We ran WC on As1 La1 Sn1 Zn2 [P4/nmm] and found that its cell volume per atom is 22 Å^3/atom.
When C4 Mo2 Ta1 W1 [P-6m2] is calculated with PET-MAD-S 1.6 (machine-learned potential), the cell volume per atom is 12 Å^3/atom.
We ran GGA-PBEsol on half-Heusler yttrium platinum bismuthide (uniaxial [001] strain of -0.8%) and found that its cell volume per atom is 24 Å^3/atom.
We ran GGA-PBEsol on SnSrTiZrO6 [F-43m] and found that its cell volume per atom is 13 Å^3/atom.